Simulation summary

Crystal, Case, Theory, Remark, Result
a 5-atom Rh cluster on monolayer WS2, lowest flat-lying form, r²SCAN+rVV10, the flat form isn't level, minimum intra-cluster Rh-Rh bond length 2.48 angstrom; d_min to surface S 2.18 angstrom; qB(cluster) 0.50 e; net spin magnetisation of the cluster by Hirshfeld partitioning 2.6 μB; adhesion energy relative to the free cluster frozen in its supported geometry (positive = bound) 6.44 eV
Rh2/Si0.5Ge0.5(100)-(2×1):H (one H per surface dimer atom), "most stable structure found, including reactions with the surface", r²SCAN+rVV10, "an atom lies within the surface; it reacts with the surface, and a lower structure may well be missing", minimum intra-cluster Rh-Rh bond length 2.86 angstrom; d_min to surface Si 2.25 angstrom; qB(cluster) -1.62 e; net spin magnetisation of the cluster by Hirshfeld partitioning 0.0 μB; adhesion energy relative to the free cluster frozen in its supported geometry (positive = bound) 7.90 eV
a 6-atom Rh cluster on monolayer 1T-PtSe2, lowest flat-lying form, r²SCAN+rVV10, the flat form isn't level, minimum intra-cluster Rh-Rh bond length 2.57 angstrom; d_min to surface Se 2.28 angstrom; qB(cluster) 0.27 e; net spin magnetisation of the cluster by Hirshfeld partitioning 4.8 μB; adhesion energy relative to the free cluster frozen in its supported geometry (positive = bound) 9.73 eV
Rh3 cluster on Ru(0001), lowest-energy 3D or upright configuration, r²SCAN+rVV10, -, minimum intra-cluster Rh-Rh bond length 2.45 angstrom; d_min to surface Ru 2.39 angstrom; qB(cluster) -0.27 e; net spin magnetisation of the cluster by Hirshfeld partitioning 1.7 μB; adhesion energy relative to the free cluster frozen in its supported geometry (positive = bound) 7.66 eV
3-atom Rh cluster on H-passivated Si(110) with one H per surface Si atom, "most stable structure found, including reactions with the surface", r²SCAN+rVV10, "it reacts with the surface, and a lower structure may well be missing", minimum intra-cluster Rh-Rh bond length 2.75 angstrom; d_min to surface H 1.64 angstrom; qB(cluster) -2.86 e; net spin magnetisation of the cluster by Hirshfeld partitioning 0.4 μB; adhesion energy relative to the free cluster frozen in its supported geometry (positive = bound) 11.34 eV
a 4-atom Rh cluster on Pt(111), lowest flat-lying form, r²SCAN+rVV10, includes a change of the slab's own moment, minimum intra-cluster Rh-Rh bond length 2.56 angstrom; d_min to surface Pt 2.58 angstrom; qB(cluster) 0.64 e; net spin magnetisation of the cluster by Hirshfeld partitioning 5.7 μB; adhesion energy relative to the free cluster frozen in its supported geometry (positive = bound) 11.01 eV
Rh5 cluster adsorbed on clean GaN(10-10), lowest-energy 3D or upright configuration, r²SCAN+rVV10, -, minimum intra-cluster Rh-Rh bond length 2.42 angstrom; d_min to surface N 2.19 angstrom; qB(cluster) 0.14 e; net spin magnetisation of the cluster by Hirshfeld partitioning 4.8 μB; adhesion energy relative to the free cluster frozen in its supported geometry (positive = bound) 8.44 eV
Rh_n (n = 3) on a fluorinated α-Al2O3(0001) slab with 15.3 bridging F per nm², most stable horizontal arrangement, r²SCAN+rVV10, "the flat form may be barely stable, or a saddle", minimum intra-cluster Rh-Rh bond length 2.34 angstrom; d_min to surface F 3.35 angstrom; qB(cluster) 0.08 e; net spin magnetisation of the cluster by Hirshfeld partitioning 3.0 μB; adhesion energy relative to the free cluster frozen in its supported geometry (positive = bound) 0.38 eV
5-atom Rh cluster on single-layer hexagonal BN, lowest-energy 3D or upright configuration, r²SCAN+rVV10, -, minimum intra-cluster Rh-Rh bond length 2.31 angstrom; d_min to surface N 2.23 angstrom; qB(cluster) 0.19 e; net spin magnetisation of the cluster by Hirshfeld partitioning 4.9 μB; adhesion energy relative to the free cluster frozen in its supported geometry (positive = bound) 2.22 eV
Rh3 cluster adsorbed on clean RuO2(110), most stable horizontal arrangement, PBEsol, the slab's magnetism may be an artefact; its magnetic state differs between methods, minimum intra-cluster Rh-Rh bond length 2.40 angstrom; d_min to surface O 1.94 angstrom; qB(cluster) 1.04 e; net spin magnetisation of the cluster by Hirshfeld partitioning 0.1 μB; adhesion energy relative to the free cluster frozen in its supported geometry (positive = bound) 7.05 eV
a 4-atom Rh cluster on α-cristobalite SiO2(101) with 4.9 single silanols per nm², lowest flat-lying form, r²SCAN+rVV10, -, minimum intra-cluster Rh-Rh bond length 2.30 angstrom; d_min to surface O 2.18 angstrom; qB(cluster) 0.05 e; net spin magnetisation of the cluster by Hirshfeld partitioning 3.9 μB; adhesion energy relative to the free cluster frozen in its supported geometry (positive = bound) 1.74 eV
cluster of 4 Rh atoms on Rh(111), lowest-energy 3D or upright configuration, PBEsol, -, minimum intra-cluster Rh-Rh bond length 2.42 angstrom; d_min to surface Rh 2.51 angstrom; qB(cluster) 0.07 e; net spin magnetisation of the cluster by Hirshfeld partitioning 0.0 μB; adhesion energy relative to the free cluster frozen in its supported geometry (positive = bound) 9.55 eV
a 6-atom Rh cluster on Ti(0001), lowest flat-lying form, PBEsol, the program warned about an electronic state; the slab's magnetism may be an artefact, minimum intra-cluster Rh-Rh bond length 2.75 angstrom; d_min to surface Ti 2.36 angstrom; net spin magnetisation of the cluster by Hirshfeld partitioning 0.0 μB; adhesion energy relative to the free cluster frozen in its supported geometry (positive = bound) 33.62 eV
"a 3-atom Rh cluster on bare Ge(100), with buckled dimers (p(2×2))", "lowest form found, including any reaction with the surface", r²SCAN+rVV10, "may include a change of the surface itself; an atom lies within the surface; it reacts with the surface, and a lower structure may well be missing", minimum intra-cluster Rh-Rh bond length 2.74 angstrom; d_min to surface Ge 2.25 angstrom; qB(cluster) -1.53 e; net spin magnetisation of the cluster by Hirshfeld partitioning 0.0 μB; adhesion energy relative to the free cluster frozen in its supported geometry (positive = bound) 13.20 eV
Rh_3 cluster on the clean m-HfO2(-111) surface, lowest-energy 3D or upright configuration, r²SCAN+rVV10, -, minimum intra-cluster Rh-Rh bond length 2.39 angstrom; d_min to surface O 2.09 angstrom; qB(cluster) 0.02 e; net spin magnetisation of the cluster by Hirshfeld partitioning 2.8 μB; adhesion energy relative to the free cluster frozen in its supported geometry (positive = bound) 4.61 eV
Rh6 cluster adsorbed on clean TiC(100), most stable horizontal arrangement, r²SCAN+rVV10, the program warned about an electronic state, minimum intra-cluster Rh-Rh bond length 2.56 angstrom; d_min to surface C 1.92 angstrom; qB(cluster) -0.97 e; net spin magnetisation of the cluster by Hirshfeld partitioning 0.0 μB; adhesion energy relative to the free cluster frozen in its supported geometry (positive = bound) 16.31 eV
Rh6 cluster adsorbed on clean NiAl(110), lowest-energy 3D or upright configuration, r²SCAN+rVV10, -, minimum intra-cluster Rh-Rh bond length 2.55 angstrom; d_min to surface Al 2.37 angstrom; qB(cluster) -4.04 e; net spin magnetisation of the cluster by Hirshfeld partitioning 4.7 μB; adhesion energy relative to the free cluster frozen in its supported geometry (positive = bound) 14.49 eV
Rh2 cluster on Cu(100), most stable horizontal arrangement, r²SCAN+rVV10, -, minimum intra-cluster Rh-Rh bond length 2.48 angstrom; d_min to surface Cu 2.45 angstrom; qB(cluster) -0.45 e; net spin magnetisation of the cluster by Hirshfeld partitioning 1.6 μB; adhesion energy relative to the free cluster frozen in its supported geometry (positive = bound) 6.69 eV
6-atom Rh cluster on θ-TaN(0001) with a full layer of NH in the sites of the next N, lowest-energy 3D or upright configuration, PBEsol, an idealized termination, minimum intra-cluster Rh-Rh bond length 2.31 angstrom; d_min to surface H 2.02 angstrom; qB(cluster) 0.24 e; net spin magnetisation of the cluster by Hirshfeld partitioning 3.9 μB; adhesion energy relative to the free cluster frozen in its supported geometry (positive = bound) 3.21 eV
a 5-atom Rh cluster on Mo(110), lowest flat-lying form, r²SCAN+rVV10, -, minimum intra-cluster Rh-Rh bond length 2.77 angstrom; d_min to surface Mo 2.42 angstrom; qB(cluster) -3.01 e; net spin magnetisation of the cluster by Hirshfeld partitioning 0.0 μB; adhesion energy relative to the free cluster frozen in its supported geometry (positive = bound) 24.85 eV
supported Rh_3 cluster on a single layer of MoSe2, lowest-energy 3D or upright configuration, r²SCAN+rVV10, -, minimum intra-cluster Rh-Rh bond length 2.43 angstrom; d_min to surface Se 2.33 angstrom; qB(cluster) 0.09 e; net spin magnetisation of the cluster by Hirshfeld partitioning 2.5 μB; adhesion energy relative to the free cluster frozen in its supported geometry (positive = bound) 4.35 eV
cluster of 4 rhodium atoms on an octahedrally coordinated (1T) SnS2 monolayer, most stable horizontal arrangement, r²SCAN+rVV10, the flat form isn't level, minimum intra-cluster Rh-Rh bond length 2.56 angstrom; d_min to surface S 2.15 angstrom; qB(cluster) 0.59 e; net spin magnetisation of the cluster by Hirshfeld partitioning 0.0 μB; adhesion energy relative to the free cluster frozen in its supported geometry (positive = bound) 9.09 eV
"a 6-atom Rh cluster on TiN(111), with a full layer of O in the places of the next N", lowest flat-lying form, r²SCAN+rVV10, its magnetic state differs between methods; an idealized termination, minimum intra-cluster Rh-Rh bond length 2.38 angstrom; d_min to surface O 2.04 angstrom; qB(cluster) 1.53 e; net spin magnetisation of the cluster by Hirshfeld partitioning 7.5 μB; adhesion energy relative to the free cluster frozen in its supported geometry (positive = bound) 4.67 eV
Rh4 cluster on Ag(111), most stable horizontal arrangement, r²SCAN+rVV10, -, minimum intra-cluster Rh-Rh bond length 2.41 angstrom; d_min to surface Ag 2.66 angstrom; qB(cluster) -0.20 e; net spin magnetisation of the cluster by Hirshfeld partitioning 4.8 μB; adhesion energy relative to the free cluster frozen in its supported geometry (positive = bound) 7.02 eV
a 5-atom Rh cluster on bare rutile TiO2(110), lowest heaped or upright form, r²SCAN+rVV10, the program warned about an electronic state; depends on the slab's thickness, minimum intra-cluster Rh-Rh bond length 2.37 angstrom; d_min to surface O 2.07 angstrom; qB(cluster) 0.80 e; net spin magnetisation of the cluster by Hirshfeld partitioning 3.1 μB; adhesion energy relative to the free cluster frozen in its supported geometry (positive = bound) 6.32 eV
a 5-atom Rh cluster on bare AlN(10-10), lowest heaped or upright form, r²SCAN+rVV10, -, minimum intra-cluster Rh-Rh bond length 2.43 angstrom; d_min to surface N 2.19 angstrom; qB(cluster) -0.70 e; net spin magnetisation of the cluster by Hirshfeld partitioning 5.0 μB; adhesion energy relative to the free cluster frozen in its supported geometry (positive = bound) 8.68 eV
a 5-atom Rh cluster on Ta(110), lowest heaped or upright form, r²SCAN+rVV10, -, minimum intra-cluster Rh-Rh bond length 2.54 angstrom; d_min to surface Ta 2.44 angstrom; qB(cluster) -3.16 e; net spin magnetisation of the cluster by Hirshfeld partitioning 0.0 μB; adhesion energy relative to the free cluster frozen in its supported geometry (positive = bound) 18.78 eV
rhodium cluster (n = 3) on a bare alpha-phase MoO3(010) substrate, lowest-energy 3D or upright configuration, r²SCAN+rVV10, may include a change of the surface itself; an atom lies within the surface, minimum intra-cluster Rh-Rh bond length 2.64 angstrom; d_min to surface O 1.96 angstrom; qB(cluster) 1.74 e; net spin magnetisation of the cluster by Hirshfeld partitioning 0.1 μB; adhesion energy relative to the free cluster frozen in its supported geometry (positive = bound) 7.44 eV
Rh5 cluster adsorbed on clean MgO(100), most stable horizontal arrangement, r²SCAN+rVV10, the flat form isn't level, minimum intra-cluster Rh-Rh bond length 2.40 angstrom; d_min to surface O 2.10 angstrom; qB(cluster) -0.64 e; net spin magnetisation of the cluster by Hirshfeld partitioning 6.7 μB; adhesion energy relative to the free cluster frozen in its supported geometry (positive = bound) 4.07 eV
supported Rh_3 cluster on a single layer of MoS2, most stable horizontal arrangement, r²SCAN+rVV10, -, minimum intra-cluster Rh-Rh bond length 2.95 angstrom; d_min to surface S 2.20 angstrom; qB(cluster) 0.54 e; net spin magnetisation of the cluster by Hirshfeld partitioning 2.1 μB; adhesion energy relative to the free cluster frozen in its supported geometry (positive = bound) 6.81 eV
Rh4 cluster on W(110), most stable horizontal arrangement, r²SCAN+rVV10, -, minimum intra-cluster Rh-Rh bond length 2.79 angstrom; d_min to surface W 2.44 angstrom; qB(cluster) -2.49 e; net spin magnetisation of the cluster by Hirshfeld partitioning 0.0 μB; adhesion energy relative to the free cluster frozen in its supported geometry (positive = bound) 21.53 eV
Rh_4 on clean β-Si3N4(0001), most stable horizontal arrangement, r²SCAN+rVV10, "the surface is metastable, as it has a lower form", minimum intra-cluster Rh-Rh bond length 2.58 angstrom; d_min to surface N 1.95 angstrom; qB(cluster) -0.34 e; net spin magnetisation of the cluster by Hirshfeld partitioning 1.6 μB; adhesion energy relative to the free cluster frozen in its supported geometry (positive = bound) 14.85 eV